formula, symmetry, system, functional, remark, "HR factor, q = -1, starting at the q = -2 geometry", effective vibrational quantum ħΩ at charge -1 along the generalized coordinate Q between charge states -1 and -2 [meV], "HR factor, q = -2, starting at the q = -1 geometry", effective vibrational quantum ħΩ at charge -2 along the generalized coordinate Q between charge states -1 and -2 [meV], 0 K emission peak width (FWHM) for capture of a CBM electron by the -1 charge state [eV], photoluminescence linewidth at 0 K for recombination of a valence-band hole with the defect in charge state -2 [eV]
α-quartz SiO2, P3221, "Sn on Si's site next to a vacancy of Si, net spin 1 μB at charge -1 and 0 μB at charge -2, in a metastable form at charge -2", HSE06, the same atoms are lower as another defect; it has rearranged away from the named sites; one vibration describes it poorly; such values missed their lab check, 45, 30, 52, 33, 0.51, 0.51